DFT results

Within RPBE, a single Cr adatom on Ni(100) is found to have a nearest-neighbor Ni distance at the saddle point of the minimum-barrier hop of 2.37 angstrom, a height above the topmost atom of the clean surface at the saddle point of the lowest-barrier hop of 1.91 angstrom, a q_Bader at the saddle point of the easiest hop of 0.52 e and an abs(m_s) of the adatom from Hirshfeld partitioning, saddle point of the lowest-barrier hop of 4.31 μ_B.